Q: What does GGA-PBEsol give for half-Heusler HfIrBi (remark: without LO-TO splitting)?
A: The maximum zone-center phonon frequency (no LO-TO splitting) is 159 cm^-1.

Q: What does HSE06 give for VRuCo2 [P4/mmm, No. 123]?
A: The stiffness matrix element C13 is 196.8 GPa, the stiffness matrix element C33 is 462.0 GPa, the stiffness matrix element C44 is 205.0 GPa, the ν_H is 0.265, the longitudinal sound speed in the polycrystalline material is 7.194 km/s and the isotropic aggregate V_S is 4.070 km/s.

Q: What does r²SCAN+D3(BJ) give for Hf2ZrSe2Te4 [P3m1, No. 156] (+0.8% axial strain in the [11-20] direction)?
A: The DOS within ~0.2 eV of E_F is 0.145 states/eV per atom, the strain energy is 0.491 meV per atom and the σ (uniaxial, tension positive) is 0.702 GPa.

Q: What does r²SCAN+SOC give for SnN [P-62m, No. 189]?
A: The DOS within ~0.2 eV of E_F is 0.137 states/eV per atom.

Task: estimate the r²SCAN result for MoCo2 [Cmcm, No. 63].
Answer: lattice parameter along the a axis 2.598 Å, unit cell dimension b 13.25 Å, c 4.099 Å, density 10.06 g cm⁻³, mean nearest-neighbour (NN) spacing 2.523 Å and d_min(Mo–first shell) 2.519 Å

Q: What does HSEsol give for PbSn2ZnS4 [Cm] (-3% biaxial strain in the (100) plane)?
A: The mean atomic volume is 23.7 Å³ per atom.

Task: estimate the PBE0 result for BiTlF6 [R-3, No. 148] (biaxial ε_∥ = -1.2%, (10-10) plane).
Answer: calculated energy gap 4.44 eV

Q: What does r²SCAN give for Al2SnSe [I-42d]?
A: The calculated energy gap is 1.36 eV.